When monoclinic Ca2GeIr2 (space group C2/c) is calculated with r2SCAN, the electric field gradient Vzz at Ir is -25.6 ×10²¹ V/m² and the EFG asymmetry (Ir) is 0.58.
When orthorhombic BaPdPu2S4 (space group Cmcm) is calculated with r2SCAN, the electric field gradient Vzz at Ba is 5.91 ×10²¹ V/m², the Ba NQCC (absolute value) is 33.7 MHz and the position of the highest-frequency peak in the barium NQR spectrum is 17.3 MHz.
We ran r²SCAN+rVV10 on monoclinic CaCl5HgRb (space group C2/c) and found that its electric field gradient Vzz at Hg is -11.3 ×10²¹ V/m², its EFG asymmetry (Hg) is 0.72, its Hg NQCC (absolute value) is 106 MHz and its position of the highest-frequency peak in the mercury NQR spectrum is 57.3 MHz.
When monoclinic Cr2IrTe6 (space group C2/m) is calculated with r²SCAN+rVV10, the electric field gradient Vzz at Ir is 3.52 ×10²¹ V/m² and the EFG asymmetry (Ir) is 0.64.
When tetragonal AuNiPd (space group P4/nmm) is calculated with r2SCAN, the electric field gradient Vzz at Au is 2.63 ×10²¹ V/m², the EFG asymmetry (Au) is 0.00, the Au NQCC (absolute value) is 34.8 MHz and the position of the highest-frequency peak in the gold NQR spectrum is 17.4 MHz.
When hexagonal Au3Sr2Zn6 (space group P-62m) is calculated with r2SCAN, the electric field gradient Vzz at Au is -19.9 ×10²¹ V/m², the EFG asymmetry (Au) is 0.93, the Au NQCC (absolute value) is 264 MHz and the position of the highest-frequency peak in the gold NQR spectrum is 150 MHz.
We ran r²SCAN+U on triclinic Br10Ce6Ir (space group P-1) and found that its electric field gradient Vzz at Ir is 64.3 ×10²¹ V/m², its EFG asymmetry (Ir) is 0.07, its Ir NQCC (absolute value) is 1269 MHz and its position of the highest-frequency peak in the iridium NQR spectrum is 635 MHz.
We ran r²SCAN+rVV10 on monoclinic AuPdSr4 (space group C2/c) and found that its electric field gradient Vzz at Au is 6.01 ×10²¹ V/m² and its EFG asymmetry (Au) is 0.05.
We ran r2SCAN on tetragonal Al5Cr2Hf (space group I4/mmm) and found that its electric field gradient Vzz at Hf is 0.15 ×10²¹ V/m², its EFG asymmetry (Hf) is 0.00, its Hf NQCC (absolute value) is 12.1 MHz and its position of the highest-frequency peak in the hafnium NQR spectrum is 2.58 MHz.
When rhombohedral Au6SiSr2Zn (space group R-3m) is calculated with r2SCAN, the electric field gradient Vzz at Au is -23.2 ×10²¹ V/m² and the EFG asymmetry (Au) is 0.33.
We ran r2SCAN on tetragonal AuMo4Ta5 (space group P4/mmm) and found that its electric field gradient Vzz at Au is -13.6 ×10²¹ V/m², its EFG asymmetry (Au) is 0.00, its Au NQCC (absolute value) is 180 MHz and its position of the highest-frequency peak in the gold NQR spectrum is 89.8 MHz.
We ran r2SCAN on CaYPtAu (space group Amm2) and found that its electric field gradient Vzz at Pt is 16.7 ×10²¹ V/m², its EFG asymmetry (Pt) is 0.26, its electric field gradient Vzz at Au is 15.2 ×10²¹ V/m², its EFG asymmetry (Au) is 0.49, its Au NQCC (absolute value) is 201 MHz and its position of the highest-frequency peak in the gold NQR spectrum is 105 MHz.